melt-quenched amorphous InGaZnO4 (quench rate 3 K/ps), In atom (bonded to 5 O; to 6 O without the defect; 3.53 Å from the defect) at interstitial H (charge +1; as a hydroxyl; nearest metals Zn at 2.5 Å, In at 2.6 Å, Ga at 2.9 Å, Zn at 2.9 Å and Zn at 3.1 Å) by LAK on r2SCAN geometries (remark: such values missed their lab check, which had only other elements; a learned potential made the glass; includes a lasting rearrangement of the glass) -> ¹¹⁵In C_Q 342 MHz